At the rev-vdW-DF2//r²SCAN+rVV10 level, an inhibitor layer of acetone (bound by acetone → C3H5O* + ½ H2) on clean (110) surface of molybdenum (1.54 nm² cell) (remark: r2SCAN+rVV10 missed its lab check on layers' densities and losses) shows a saturation coverage (until sites run out or further molecules gain over 1.8 eV less than the first) of 4.6 molecules per nm².
At the r²SCAN ΔSCF level, a S–H defect pair (S_O–H_i) in monoclinic hafnium(IV) oxide (charge -1, on the O site with 3 Hf at 2.04 to 2.14 Å, atom: Hf with 1 H at 1.91 Å, 6 O at 2.04 to 2.38 Å and 1 S at 2.38 Å, 1.9 Å from the defect) (remark: such values missed their lab check, which had only other elements; the frozen core may make Hf's shifts 10 to 20% too large) shows a core-level Hf 4f binding-energy shift (relative to the perfect crystal) of -1.02 eV, an initial-state part of the Hf 4f shift (relative to the perfect crystal) of -0.73 eV and a final-state (screening) part of the Hf 4f shift (relative to the perfect crystal) of -0.29 eV.
According to ωB97M-V/SMD//B3LYP-D4, the aqueous cleavage of the Si-Si bond of Si(SiH3)(NH2)(OH)-SiH3 (a cluster model of silicon with nitrogen) by OH⁻ (3 further explicit waters, etchant at 1 mol/L, associative path) (remark: this method missed its lab check) has a gas-phase electronic part of the Gibbs energy barrier at 25 °C of 26.5 kJ/mol, a continuum solvation part of the Gibbs energy barrier at 25 °C of 15.6 kJ/mol, a zero-point part of the Gibbs energy barrier at 25 °C of -1.4 kJ/mol, a thermal enthalpy part of the Gibbs energy barrier at 25 °C of -4.2 kJ/mol and an entropic (-TΔS) part of the Gibbs energy barrier at 25 °C of 10.8 kJ/mol.
At the B2GP-PLYP-D3(BJ)//ωB97X-D3(BJ) level, gaseous GaMe3(NMe3) (name: trimethyl(trimethylamine)gallium) (remark: not checked against measurements) shows a vertical ionization energy of 8.65 eV and an adiabatic ionization energy of 7.58 eV.
According to HSE06 ΔSCF on r²SCAN+rVV10 geometries, a C atom (in C2H4O; bonded to H, O and C, and to O of the surface) of reacted MeCHO (inserted into a surface Si-O bond) on dried amorphous SiO2 substrate with exposed, strained silicon sites and 1.4 × 10¹⁴ free OH groups per cm² (coverage 0.69 per nm²) (remark: not checked against measurements; one small patch, and a learned potential made the glass; the surface is metastable, as it has a lower form; other products may be lower) has a core-level C 1s binding-energy shift (relative to C bonded to H, O and C in gaseous MeCHO) of -0.13 eV.
At the HSE06 on r²SCAN+rVV10 geometries level, layered hexagonal (held flat) GaN with Mg on 25% of the cation sites and Si on 25% of the cation sites (stress-free, one quasi-random Ga24Mg12Si12N48 cell) (remark: this method missed its lab check) shows a theoretical band gap (counting any defect levels) of 2.81 eV.
At the r²SCAN+rVV10 level, homoepitaxial Cu cluster of 3 atoms on Cu(111) (lowest form found, unreacted with the surface) (remark: this method missed its lab check) shows a binding energy per atom against isolated adatoms (positive if bound) of 0.23 eV, an energy to detach one atom as an isolated adatom of 0.46 eV, an energy per atom relative to the bulk metal of 0.72 eV and a binding energy per atom against free atoms (positive if bound) of 3.42 eV.
According to HSE, an Al–vacancy defect pair (Al_Ga–Vac_O) in indium gallium zinc oxide (space group No. 10) (with its cations ordered, on the O site with 2 Ga + 2 Zn neighbours at a mean 1.99 Å, net spin 1 μB at charge +1 and 0 μB at charge 0, in a metastable form at charge +1) (remark: one charge is never the lowest (negative U); the pair isn't bound at some charges; such values missed their lab check) has a relaxation energy (charge +1, from the geometry of charge 0) of 1.26 eV, a Huang Rhys factor (charge +1, from the geometry of charge 0) of 58, an effective phonon energy (charge +1, along the +1/0 configuration coordinate) of 18 meV, a relaxation energy (charge 0, from the geometry of charge +1) of 1.07 eV, a Huang Rhys factor (charge 0, from the geometry of charge +1) of 43 and an effective phonon energy (charge 0, along the +1/0 configuration coordinate) of 21 meV.
According to GGA-PBEsol, HfO2 (polar orthorhombic Pca2₁) doped with Sr on 6.25% of the cation sublattice and charge-balanced by vacancies on 3.12% of O sites (stress-free, one quasi-random Hf30Sr2O62 cell, lowest unconstrained path found for polarization reversal in 32 formula units) (remark: not checked against measurements) has a switching barrier of 24.9 meV per formula unit.
At the HSE06-D3//r²SCAN+rVV10 level, atomic O adsorbed on bare amorphous Al2O3 (coverage 0.90 per nm²) (remark: not checked against measurements; one small patch, and a learned potential made the glass) shows an adsorption energy (negative if bound) of -2.10 eV and an adsorption energy (against half a free O2 molecule) of 0.61 eV.
According to B3LYP-D4/C-PCM with no outer waters, [RuF4(OH)2]²⁻(aq) (octahedral, triplet) has a shortest bond length from Ru to F of 1.930 Å, a longest bond length from Ru to F of 2.016 Å and a bond length from Ru to hydroxide of 1.950 Å.
At the DD-PBE0 on HSE06 geometries level, Mg replacing Ga (Mg_Ga) in β-gallium sesquioxide (charge 0, spin 1/2, on the Ga site with 6 O at a mean 2.00 Å, about C1 symmetry, nucleus: Mg with 6 O at 1.98 to 2.15 Å, part of the defect, 2.15 Å from the atom with the most spin) shows a quadrupole coupling eQVzz/h of ²⁵Mg of 7.15 MHz and a net spin on the atom (in its Voronoi cell) of -0.004 electrons.
At the CCSD(T)//ωB97X-D3(BJ) level, the gas-phase dissociative ionization e⁻ + Mg(iPr)Cl → MgCl + iPr⁺ + 2 e⁻ (remark: not checked against measurements) shows a thermochemical threshold energy at 0 K of 9.65 eV.
According to ωB97M-V//PBE0-D3(BJ), the gas-phase reaction Mo(C4H6)(CO)4 → Mo(CO)4 + butadiene (C4H6: butadiene) (remark: not checked against measurements) has a bond dissociation enthalpy at 298 K of 210.8 kJ/mol, a Gibbs energy of reaction at 298 K and 1 bar of 154 kJ/mol, a Gibbs energy of reaction at 500 K and 1 bar of 115 kJ/mol and a Gibbs energy of reaction at 700 K and 1 bar of 76 kJ/mol.
At the HSE06-D3(BJ)//r²SCAN+rVV10 level, the reaction N-H* + HfCp2Cl2 → N-Hf(C5H5)2Cl* + HCl (HfCp2Cl2 = dichlorobis(cyclopentadienyl)hafnium) at a full inhibitor layer of acetylacetone (enol) (bound by Hacac + NH2* → C5H7O2* + NH3; 3.4 per nm²), less one molecule per cell, on amorphous Si3N4 with 4.3 NH2 and 4.3 NH per nm² (1.16 nm² cell) (remark: not checked against measurements; from a constrained structure, not a true saddle; its edge-sharing tetrahedra may be unusually reactive; one patch of a glass that a learned potential made; the products lie above the transition state; the slab has a lower form) shows a transition-state energy (relative to the separated reactants) of 1.79 eV and a shift of the transition-state energy by the inhibitor (inhibited less uninhibited surface, each at its best site) of 2.00 eV.
According to RPBE//r²SCAN+rVV10, the reaction SnCl2(g) → SnCl2* (addition to dangling bonds; the Sn atom bridges the two sites) at two bonded surface atoms (bare Si and bare Si) on otherwise H-terminated Si(110) (1.25 nm² cell) (remark: r2SCAN+rVV10 missed its lab check on barriers; a barrierless path may exist; a lower path may exist) has an activation barrier (from the adsorbed state) of 0.14 eV, a transition-state energy (relative to the separated reactants) of -0.17 eV and a reverse barrier of 0.22 eV.